First-principles data

* Nb5CrRuPd (Pmm2): DFT-PBEsol volume 16.0 Å³ per atom
* Nb4Te7S (P3m1): rev-vdW-DF2 volume 25.2 Å³ per atom
* Ta₂MoSi₂ (P4/mbm): DFT-PBEsol volume 15.0 Å³ per atom
* Ir₄CuPd₃ (C222): DFT (r2SCAN) volume 14.1 Å³ per atom